DFT results

Formula; Space group; Case; Method; Remark; Result
Hf2Ti2AlN3 (hafnium titanium aluminum nitride); P-3m1, No. 164; -0.75% (0001) biaxial strain; PET-MAD-S 1.6 (machine-learned potential); -; "energy relative to the unstrained structure 1.646 meV/atom; average of the two in-plane principal stresses (tension taken as positive) -2.865 GPa"
Pt3PdSi4 (platinum palladium silicide); Pm, No. 6; -0.75% [100] uniaxial strain; PET-OMAD-S (machine-learned potential); -; "energy relative to the unstrained structure 0.339 meV/atom; uniaxial tensile stress (negative in compression) -0.892 GPa"
zinc-blende HgSe; -; +1.2% (001) biaxial strain; PBEsol; -; "energy relative to the unstrained structure 0.855 meV/atom; average of the two in-plane principal stresses (tension taken as positive) 0.419 GPa"
intermetallic Fe2Pt2PdNi; Cm, No. 8; +1.2% [100] uniaxial strain; PET-OMat-S (machine-learned potential); -; "energy relative to the unstrained structure 1.353 meV/atom; uniaxial tensile stress (negative in compression) 2.743 GPa"
AlSb (aluminum antimonide); F-43m, No. 216; -3.6% (001) biaxial strain; PET-MAD-S 1.6+D3(BJ) (machine-learned potential); -; "energy relative to the unstrained structure 17.89 meV/atom; average of the two in-plane principal stresses (tension taken as positive) -2.935 GPa"
Zr3Si3N8; R3, No. 146; under biaxial strain of +2.4% in the (0001) plane, other dimensions fixed; r2SCAN; -; "energy relative to the unstrained structure 13.55 meV/atom; average of the two in-plane principal stresses (tension taken as positive) 7.623 GPa"
Cd2SeTe; R3m, No. 160; -2% (0001) biaxial strain; PBE+D3(BJ); -; "energy relative to the unstrained structure 5.807 meV/atom; average of the two in-plane principal stresses (tension taken as positive) -1.473 GPa"
intermetallic WMn2Sn; Fm-3m, No. 225; +1.2% (001) biaxial strain; PET-MAD-S 1.6 (machine-learned potential); -; "energy relative to the unstrained structure 4.186 meV/atom; average of the two in-plane principal stresses (tension taken as positive) 4.205 GPa"
BiSb3S2Te4; R3m; +2.4% biaxial strain in the (001) plane; PBE+D3(BJ); -; "energy relative to the unstrained structure 7.854 meV/atom; average of the two in-plane principal stresses (tension taken as positive) 1.738 GPa"
Al2O3; R-3; +1.5% shear strain between [1-100] and [0001]; PET-OMat-S (machine-learned potential); -; "energy relative to the unstrained structure 0.609 meV/atom; τ_shear 1.379 GPa"
antiperovskite Na3OI; -; under biaxial strain of +2.4% in the (001) plane, other dimensions fixed; PBE; -; "energy relative to the unstrained structure 4.705 meV/atom; average of the two in-plane principal stresses (tension taken as positive) 1.466 GPa"
Mo4S5Se3; Pm, No. 6; -0.8% (001) biaxial strain; GFN1-xTB (tight binding); doubtful: it relaxed to a cell whose proportions differ from the given one's by over 8%; "energy relative to the unstrained structure 1.301 meV/atom; average of the two in-plane principal stresses (tension taken as positive) -1.412 GPa"
wurtzite BP; -; under biaxial strain of +2% in the (0001) plane, other dimensions fixed; PBE; -; "energy relative to the unstrained structure 12.74 meV/atom; average of the two in-plane principal stresses (tension taken as positive) 8.382 GPa"
SnGeO4; Cmmm; +2.25% shear strain between [100] and [001]; RPBE; -; "energy relative to the unstrained structure 2.339 meV/atom; τ_shear 2.916 GPa"
InGaP2; P3m1; +1.6% biaxial strain in the (0001) plane; PET-OMat-S (machine-learned potential); -; "energy relative to the unstrained structure 5.461 meV/atom; average of the two in-plane principal stresses (tension taken as positive) 2.228 GPa"
cubic InP; F-43m, No. 216; +1.2% (110) biaxial strain; vdW-DF-cx; -; "energy relative to the unstrained structure 2.817 meV/atom; average of the two in-plane principal stresses (tension taken as positive) 1.432 GPa"
intermetallic Ca3Pb; Pm-3m, No. 221; -0.8% [001] uniaxial strain; PET-OMAD-S (machine-learned potential); -; "energy relative to the unstrained structure 0.286 meV/atom; uniaxial tensile stress (negative in compression) -0.366 GPa"
Pb2AlNbO6 (lead aluminum niobium oxide); P4/mmm, No. 123; +2% (100) biaxial strain; PET-OMAD-S (machine-learned potential); -; "energy relative to the unstrained structure 9.719 meV/atom; average of the two in-plane principal stresses (tension taken as positive) 6.157 GPa"
Zr2Rh2BiSb (zirconium rhodium bismuth antimonide); R3m, No. 160; +1.5% [0001] uniaxial strain; MACE-MPA-0 (machine-learned potential); -; "energy relative to the unstrained structure 2.536 meV/atom; uniaxial tensile stress (negative in compression) 2.505 GPa"
ZrTi4N5 (zirconium titanium nitride); I4/m, No. 87; -1.2% [100] uniaxial strain; PET-MAD-S 1.6 (machine-learned potential); -; "energy relative to the unstrained structure 2.116 meV/atom; uniaxial tensile stress (negative in compression) -5.470 GPa"
Mg2CdPI2Cl; P4/mmm, No. 123; +1% [001] uniaxial strain; PET-OMAD-S (machine-learned potential); -; "energy relative to the unstrained structure 0.666 meV/atom; uniaxial tensile stress (negative in compression) 0.815 GPa"
CrS2 (chromium sulfide); Fd-3m, No. 227; under biaxial strain of +3% in the (001) plane, other dimensions fixed; PET-OMat-S (machine-learned potential); -; "energy relative to the unstrained structure 8.533 meV/atom; average of the two in-plane principal stresses (tension taken as positive) 2.253 GPa"
HgCdSTe; R3m, No. 160; +0.75% (10-10) biaxial strain; Stillinger-Weber (force field); -; "energy relative to the unstrained structure 0.856 meV/atom; average of the two in-plane principal stresses (tension taken as positive) 0.624 GPa"
YSc2InN4 (yttrium scandium indium nitride); P2/m, No. 10; +1% [001] uniaxial strain; PET-MAD-S 1.6 (machine-learned potential); -; "energy relative to the unstrained structure 1.225 meV/atom; uniaxial tensile stress (negative in compression) 3.043 GPa"
anti-CdCl2-type Cs2O; -; +1% (0001) biaxial strain; PET-OMat-S (machine-learned potential); -; "energy relative to the unstrained structure 0.510 meV/atom; average of the two in-plane principal stresses (tension taken as positive) 0.222 GPa"
SiC3; P-4m2, No. 115; under biaxial strain of +4.5% in the (001) plane, other dimensions fixed; PET-MAD-S 1.6+D3(BJ) (machine-learned potential); -; "energy relative to the unstrained structure 62.45 meV/atom; average of the two in-plane principal stresses (tension taken as positive) 25.84 GPa"
Ga4As3Sb; R3m, No. 160; under biaxial strain of -2.4% in the (0001) plane, other dimensions fixed; PET-OMAD-S (machine-learned potential); -; "energy relative to the unstrained structure 13.24 meV/atom; average of the two in-plane principal stresses (tension taken as positive) -3.873 GPa"
BeZnO2 (beryllium zinc oxide); P3m1, No. 156; -1.5% [1-100] uniaxial strain; PBE; -; "energy relative to the unstrained structure 0.984 meV/atom; uniaxial tensile stress (negative in compression) -2.416 GPa"
B2 HgMn; -; -1% [001] uniaxial strain; PET-OMat-S (machine-learned potential); -; "energy relative to the unstrained structure 0.042 meV/atom; uniaxial tensile stress (negative in compression) -0.125 GPa"
TiO2(B); C2/m; +2.4% biaxial strain in the (001) plane; PBEsol; -; "energy relative to the unstrained structure 14.38 meV/atom; average of the two in-plane principal stresses (tension taken as positive) 7.856 GPa"
CoNiSi4; R-3m; +1.5% uniaxial strain along [11-20], other dimensions held; MACE-MPA-0 (machine-learned potential); -; "energy relative to the unstrained structure 2.594 meV/atom; uniaxial tensile stress (negative in compression) 4.112 GPa"
intermetallic W3Mo4; Fmmm, No. 69; -0.8% (001) biaxial strain; CHGNet 0.3.0 (machine-learned potential); -; "energy relative to the unstrained structure 1.717 meV/atom; average of the two in-plane principal stresses (tension taken as positive) -2.129 GPa"